With r2SCAN, we obtain for the (10-11) surface of BaIr2Cu (space group R3m) (ending in half a plane of Cu over Ir) a work function of 4.22 eV. With r2SCAN, we obtain for the (100) face of In4 La1 Ni1 (space group Cmcm, No. 63) (In4 La1 Ni1-terminated, with In4 La1 Ni1 beneath) a work function of 3.95 eV. Calculations on the (100) face of Al1 Mn2 Ta1 (space group Fm$\bar{3}$m, No. 225) (TaAl-terminated, with 2 Mn beneath) with r2SCAN yield a work function of 3.89 eV. Calculations on the (101) surface of VW2Mo5 (space group I4/mmm) (ending in WMo3 over VWMo2) with r2SCAN yield a work function of 4.63 eV.